First-principles data

crystal & case & functional & result \\
\hline
Ag_2 cluster on monolayer WSe₂ & most stable three-dimensional or standing geometry & r2SCAN+rVV10 & shortest Ag-Ag bond length in the cluster 2.54 Å; shortest distance to a surface Se atom 2.64 Å; Σq_Bader over the cluster atoms 0.00 e; sum of the Hirshfeld spin moments of the cluster atoms 0.0 μB; E_adh (vs. isolated cluster at its as-adsorbed geometry, positive if bound) 0.78 eV \\
Ag6 cluster on Ru(0001) & most stable three-dimensional or standing geometry & r2SCAN+rVV10 & shortest Ag-Ag bond length in the cluster 2.66 Å; shortest distance to a surface Ru atom 2.68 Å; Σq_Bader over the cluster atoms -0.08 e; sum of the Hirshfeld spin moments of the cluster atoms 0.0 μB; E_adh (vs. isolated cluster at its as-adsorbed geometry, positive if bound) 9.55 eV \\
6-atom Ag cluster on the clean buckled-dimer Si(100)-p(2×2) surface & energetically preferred flat adsorption geometry & r2SCAN+rVV10 & shortest Ag-Ag bond length in the cluster 2.75 Å; shortest distance to a surface Si atom 2.51 Å; Σq_Bader over the cluster atoms 0.02 e; sum of the Hirshfeld spin moments of the cluster atoms 0.0 μB; E_adh (vs. isolated cluster at its as-adsorbed geometry, positive if bound) 9.82 eV \\